Calculated properties

With r²SCAN+rVV10, we obtain for NbP2Se8 (#118) a shear modulus of 5.3 GPa, a tensile modulus of 14.4 GPa, a Poisson's ratio of 0.35, a mass density of 4.23 g/cc, a K of 15.2 GPa and a universal anisotropy index A^U of 7.0.
Calculations on Y6Ge3TeSe2 (C2/m) with r²SCAN+rVV10 yield an interband part of Im ε(ω) at a photon energy of 0.5 eV of 12, an interband part of Im ε(ω) at a photon energy of 0.75 eV of 11, an interband part of Im ε(ω) at a photon energy of 1 eV of 13, an interband part of Im ε(ω) at a photon energy of 1.25 eV of 13, an interband part of Im ε(ω) at a photon energy of 1.5 eV of 13 and an interband part of Im ε(ω) at a photon energy of 2 eV of 10.